At the HSE06 on r2SCAN geometries level, an O atom (bonded to 4 Zn; 3.18 Å from the defect) at an O vacancy holding one H (charge +1; as H on metal; the missing O was bonded to 1 Ga and 2 Zn; nearest metals Ga at 1.8 Å, Zn at 2.1 Å, Zn at 2.8 Å, Zn at 3.2 Å and Zn at 3.3 Å) in amorphous phase of In-Ga-Zn-O with 1:1:4 cation stoichiometry (remark: such values missed their lab check; a learned potential made the glass) shows a ¹⁷O quadrupole coupling C_Q (eQV_zz/h) of 1.88 MHz. At the DFT-HSE06 level, a B vacancy defect neighboring an O-on-N substitution in h-BN (at the measured lattice, charge -1, spin 1/2, about C2v symmetry, nucleus: B with 3 N at 1.44 to 1.46 Å, 3.8 Å from the atom with the most spin, mean of 2 alike) (remark: in a test radical the isotropic part was over 25% off the all-electron value) shows an a$_{iso}$(¹¹B) of 5.19 MHz and a ¹¹B anisotropic hyperfine constant b (A∥ = a + 2b) of 0.71 MHz. According to DD-r2SCAN, a P-on-O substitution in β-Ga$_{2}$O$_{3}$ (space group C2/m) (on the O site with 4 Ga neighbours at a mean 2.01 Å, and after taking an electron on the O site with 3 Ga neighbours at a mean 1.87 Å, net spin 0 μB at charge +7 and 1 μB at charge +6) (remark: it has rearranged away from the named sites; the same atoms are lower as another defect; one charge is never the lowest (negative U); an unsure charge correction) has a configuration coordinate displacement ΔQ for the +7/+6 transition of 13.31 amu^½ Å and a maximum atomic displacement between charge states +7 and +6 of 1.76 angstrom. At the r2SCAN ΔSCF on r2SCAN+rVV10 geometries level, a surface Hf atom (bonded to 4 O and 2 F, and to O of the adsorbate; 1.0 Å below the adsorbate-free surface's top heavy atom) beside reacted hexafluoroacetylacetone (enol) (split into C5HF6O2 (on Hf) and H (on O)) on fluorinated (001) surface of monoclinic HfO$_{2}$ with a bridging F coverage of 7.6 nm⁻² (θ = 0.95 nm⁻²) (remark: its lab check passed, but had no case like this; one of several forms of this termination; the surface is metastable, as it has a lower form; other products may be lower; less sure for a transition metal in a compound) shows a Hf 4f7/2 chemical shift referenced to the substrate's own Hf 4f7/2 line of 0.10 eV, a Hf 4f7/2 BE shift from the substrate line (initial-state part only) of -0.12 eV and a final-state contribution to the Hf 4f7/2 core-level shift relative to the substrate peak of 0.22 eV. According to DD-r2SCAN, a Zn-on-Ga antisite neighboring a N-on-O substitution in InGaZnO$_{4}$ (space group P2/m) (no cation disorder, O site with first shell of 2 Ga + 2 Zn at mean distance 2.03 Å, net spin moment 1 μB in charge state -1 and 0 μB in charge state -2) (remark: the pair isn't bound at some charges; such values missed their lab check) has a reorganisation energy λ for q = -1, starting at the q = -2 equilibrium geometry of 1.24 eV, a Huang–Rhys S of the final charge state -1 after a vertical transition at the geometry of charge state -2 of 54, an effective harmonic phonon energy of the q = -1 potential energy curve in the -1/-2 configuration coordinate diagram of 19 meV, a reorganisation energy λ for q = -2, starting at the q = -1 equilibrium geometry of 1.33 eV, a Huang–Rhys S of the final charge state -2 after a vertical transition at the geometry of charge state -1 of 52 and an effective harmonic phonon energy of the q = -2 potential energy curve in the -1/-2 configuration coordinate diagram of 22 meV. According to r2SCAN+rVV10, an O dangling bond (backed by three Hf) with added H near the interface of amorphous HfO2 on monolayer WS2 (1.9 Å from interface 1 on the amorphous HfO$_{2}$ side) (remark: one site in one model; a lower structure may be missing; not checked against measurements) has a binding energy (positive if bound) relative to interstitial H 5.6 Å into the amorphous HfO2 (Fermi level at the VBM of monolayer WS2) of 0.07 eV, a binding energy (positive if bound) relative to interstitial H 5.6 Å into the amorphous HfO2 (Fermi level at mid-gap of monolayer WS2) of 0.07 eV and a binding energy (positive if bound) relative to interstitial H 5.6 Å into the amorphous HfO2 (Fermi level at the CBM of monolayer WS2) of 0.07 eV. At the transition-state theory on RPBE with r2SCAN+rVV10's prefactor level, a single adatom of Sn at a step of type A (square microfacet) on Zn(0001) (remark: the same calculation in r2SCAN+rVV10 missed its lab check on barriers) shows a hop frequency per pathway along the bottom of the step at 25 °C of 1.2e+08 s⁻¹, a hop frequency per pathway along the bottom of the step at 100 °C of 8.8e+08 s⁻¹, a hop frequency per pathway along the bottom of the step at 250 °C of 8.1e+09 s⁻¹ and a hop frequency per pathway along the bottom of the step at 400 °C of 2.8e+10 s⁻¹. According to DFT-HSE06, the N self-interstitial neighboring a Ge-on-Ga substitution in GaN (total magnetic moment 2 μB for q = +2 and 1 μB for q = +1) (remark: the pair isn't bound at some charges; the carrier changes its orbital on the way; such barriers missed their lab check, and real ones can be far lower) has an electron capture barrier from Marcus theory (initial charge state +2) of 0.45 eV, a ΔE$_{b}$ for hole capture, q = +1 (classical, from potential energy curves along the configuration coordinate) of 0.04 eV and a Marcus barrier for valence-band hole capture by the +1 charge state of 0.03 eV.